We ran HSE06 on ZnBa2O3 (Immm, no. 71) and found that its density ρ is 6.324 g cm⁻³, its ⟨dNN⟩ is 2.375 Å, its unit cell dimension a is 3.468 Å, its b is 5.315 Å, its unit-cell edge length c is 11.06 Å and its average Ba-site bond length (6 nearest neighbors) is 2.688 Å.

We ran HSE06 on ordered Si0.5Ge0.5 (P3m1, no. 156) (ε_biax = +1.5% in the (0001) plane) and found that its calculated minimum direct energy gap is 1.055 eV, its strain energy is 6.181 meV/atom and its ⟨σ∥⟩ (tension positive) is 3.007 GPa.